Ca3Cu3Zn8 (C2/m), neutral Zn vacancy (5-fold site), 28-atom cell | v2-sregTM | mean density of states in a window of roughly ±0.4 eV centred on E_F: 0.439 states/eV per atom
Au₇Cu₂ (P6̄2m) | r²SCAN+rVV10 (remark: doubtful) | mean density of states in a window of roughly ±0.4 eV centred on E_F: 0.295 states/eV per atom
As₂In₅N₂P (R3m), (112̄0) facet, 3.9 Å thick film | r²SCAN+SOC (remark: doubtful: it includes the strain energy of another functional's geometry) | specific surface energy: 0.38 J/m2
CoO₆SeSr (P312), neutral Li interstitial (Liᵢ), 27-atom supercell, elemental reference states | SOGGA (remark: doubtful: it includes the strain energy of another functional's geometry) | formation enthalpy: -3.21 eV
BiRh₄Sb₃Sr₂ (C222), substitutional Cd on the Sb site (Cd_Sb) (5-fold site), 1-in-9 replacement | HSE06 hybrid DFT | mean density of states in a window of roughly ±0.4 eV centred on E_F: 0.426 states/eV per atom
Ag₃PSe₄ (Pmn2₁), substitutional Cr on the Ag site (Cr_Ag) (site 2 of 2), 1-in-12 replacement | MACE-MPA-0 (machine-learned potential) | substitution energy E_sub: 0.26 eV
AgAlHg₂S₄ (Ama2) | DFT-LDA (remark: doubtful: it includes the strain energy of another functional's geometry) | E_f: -0.53 eV/atom
CsK3V4N8 (P-4m2) | OFR2 | CBM effective mass: 0.23 m0
InPt₄, (100)-oriented slab, roughly 9 Å in thickness, corresponding to a {310} face of the cubic parent | TM | mean density of states in a window of roughly ±0.2 eV centred on E_F: 0.857 states/eV per atom
Z-phase TaCrN (P4/nmm), (101) surface, 11.1 Å film | DFT (PBEsol) | work function: 4.64 eV
Ba₂NbO₆Tl (R3̄), substitutional Na on the Ba site (Na_Ba), 1-in-8 replacement | DFT (PBEsol) | total magnetic moment per cell: 0.997 μB | largest single-site spin moment (m_max): 0.079 μB
GaIn₄N₅ (I4̄), substitutional Si on the N site (Si_N) (next to 4 In), 1-in-15 replacement | SevenNet-l3i5+D3(BJ) (machine-learned potential) | substitution energy E_sub: 2.92 eV
Y2Co3Ge (P63/mmc), (10-10) surface, 13.4 Å film | HSE12s | calculated band gap E_g: 0.00 eV
NiPd₂Tl (P4/mmm) | SOGGA | V/N: 15.0 Å³ per atom
MnFe2Co8Ni (Cmm2), (010) surface, 10.5 Å film | DFT (PBEsol) | calculated band gap E_g: 0.00 eV
F₃Ir (R3̄c), (112̄0) facet, 7.4 Å thick film | HISS+SOC | calculated minimum direct energy gap: 3.155 eV
In₇Pt₃ (Im3̄m), substitutional Al on the Pt site (Al_Pt), 1-in-12 replacement | r2SCAN meta-GGA | mean density of states in a window of roughly ±0.4 eV centred on E_F: 0.206 states/eV per atom
Mo₂RuTi₂ (I4/mmm), (1 1 0) facet, 4.4 Å thick film | rev-vdW-DF2 (remark: doubtful: it includes the strain energy of another functional's geometry) | specific surface energy: 2.76 J/m2
Ba₃Cu₂O₅ (Immm), (0 1 0) facet, 4.0 Å thick film | r2SCAN meta-GGA | IP: 3.12 eV
Ni₅Ta (Cmmm), (1 0 0) facet, 3.6 Å thick film | EAM (force field) | specific surface energy: 2.06 J/m2
CaBiO3 (P21/c), (010) surface, 6.0 Å film | MACE-MPA-0 (machine-learned potential) | specific surface energy: 0.61 J/m2
Ba3Sn2 (P43212), (100) surface, 13.1 Å film | DFT-LDA (remark: doubtful: it includes the strain energy of another functional's geometry) | specific surface energy: 0.63 J/m2
Co (P6/mmm), (0001) surface, 11.2 Å film | DFT (PBEsol) | work function: 4.91 eV [observed: Co (P63/mmc): work function 5.2 eV (single crystal, (0001) face, angle-resolved photoemission)]
rhombohedral BiFeO₃ (R3c), substitutional Lu on the Bi site (Lu_Bi), 1-in-8 replacement | r2SCAN meta-GGA | substitution energy E_sub: -5.99 eV